Simulation summary

Formula & Space group & System & measured & Functional & Remark & Computed band gap [eV] \\
\hline
monoclinic Sr$_3$Cu$_2$In$_4$ & C2/m & (110) slab, d$_{slab}$ = 17.2 Å & - & DFT (r2SCAN) & - & 0.00 \\
monoclinic CoTi$_2$S$_4$ & C2/m & (001) slab, d$_{slab}$ = 10.2 Å & - & hybrid DFT (HSE06) & - & 0.00 \\
monoclinic Ba$_6$NO$_3$F$_2$ & C2/m & (010) slab, d$_{slab}$ = 5.9 Å & - & hybrid DFT (HSE06) & - & 0.00 \\
La2Ir2Al3 & C2/m & - & - & vdW-DF3-opt1 & - & 0.00 \\
hexagonal Li$_3$Ce$_2$C$_4$O$_{12}$F & P6$_3$/mmc & - & - & hybrid DFT (HSE06) & doubtful & 4.25 \\
monoclinic Hf$_2$Nb$_3$C$_2$N$_3$ & C2/m & (100) slab, d$_{slab}$ = 18.4 Å & - & hybrid DFT (HSE06) & - & 0.00 \\
hexagonal La$_3$NiIr$_2$Zn$_3$ & P$\bar{6}$2m & - & - & hybrid DFT (HSE06) & - & 0.00 \\
Y2RuF2 & I4/mmm & - & - & BEEF-vdW & - & 0.00 \\
SrNi2Sb2 & P4/nmm & (100) surface, 4.5 Å film & - & hybrid DFT (HSE06) & - & 0.00 \\
monoclinic FrK$_2$AgAu$_2$Bi$_2$ & C2/m & - & - & DD-r²SCANH & - & 1.38 \\
monoclinic ZrPtSe$_4$ & C2/m & - & - & rev-vdW-DF2 & - & 0.45 \\
orthorhombic CdZn$_2$Te$_3$ & Imm2 & (010) slab, d$_{slab}$ = 19.7 Å & - & vdW-DF2 & - & 0.99 \\
rhombohedral YScCSe & R3m & (11$\bar{2}$0) slab, d$_{slab}$ = 8.9 Å & - & hybrid DFT (HSE06) & - & 1.25 \\
rhombohedral SrSbO$_3$ & R3 & - & - & DD-RSH-CAM & - & 4.15 \\
RaAs2O6 & P-31m & - & - & HISS & - & 6.16 \\
orthorhombic InGa$_2$Sb$_3$ & Cmc2$_1$ & (010) slab, d$_{slab}$ = 11.4 Å & - & TASK & - & 0.83 \\
Y3Ag8 & - & (001) film, about 11 Å thick ({210} on the underlying cubic axes) & - & DFT-PBEsol & - & 0.00 \\
AgBiSF2 & Cmcm & (110) surface, 11.0 Å film & - & WC & doubtful: the cells may differ in a second way, such as a distortion that only some of them made, so their differences needn't come from the stated change & 2.64 \\
monoclinic RuNi$_2$Cu$_3$ & Pm & - & - & PBEsol+DMFT & - & 0.00 \\
cubic TlCl & Fm$\bar{3}$m & - & TlCl (Pm-3m): band gap 3.22 eV (indirect) & evGW0@r²SCAN & - & 4.15 \\
tetragonal CsSrCl$_3$ & - & - & - & HSEsol & - & 6.49 \\
CoCuAl5 & R3m & - & - & vdW-DF-C09 & - & 0.00 \\
monoclinic K$_2$SrZn$_2$SeS$_3$ & Cm & - & - & DFT-PBEsol & - & 2.04 \\
hexagonal HCoOCl & P6$_3$mc & (11$\bar{2}$0) slab, d$_{slab}$ = 8.2 Å & - & hybrid DFT (HSE06) & - & 4.22 \\